Computed values

According to GGA-PBEsol, CaNi5 (space group P6/mmm) has a density of 6.995 g/cm^3, a ⟨dNN⟩ of 2.462 Å, a lattice parameter a of 4.853 Å, a c of 3.882 Å and an average distance from the Ca site to its 18 nearest neighbors of 3.006 Å. In experiments on it, the density is 6.61 g/cm³ (CaCu5 type, calculated from lattice parameters) and a = 4.952, c = 3.937 Å (powder, before hydrogen activation, X-ray diffraction).
At the GGA-PBEsol level, orthorhombic TaNb (space group Cmmm) shows a density of 12.92 g/cm^3, a ⟨dNN⟩ of 2.836 Å, a lattice parameter a of 3.274 Å, a lattice parameter b of 4.632 Å, a c of 4.641 Å and an average distance from the Nb site to its 8 nearest neighbors of 2.838 Å.
At the GGA-PBEsol level, tetragonal Sc₂O₃ (space group P4̄m2) shows a density of 3.630 g/cm^3, a ⟨dNN⟩ of 2.104 Å, a lattice parameter a of 3.510 Å, a c of 5.119 Å and an average distance from the Sc site to its 6 nearest neighbors of 2.137 Å. When Sc2O3 (Ia-3) is measured, the density is 3.86 g/cm³ (calculated theoretical (pore-free) density).
At the GGA-PBEsol level, tetragonal AgLaW₂Se₈ (space group I4̄) shows a density of 6.677 g/cm^3, a ⟨dNN⟩ of 2.429 Å, a lattice parameter a of 6.280 Å, a c of 15.72 Å and an average distance from the Ag site to its 8 nearest neighbors of 2.979 Å.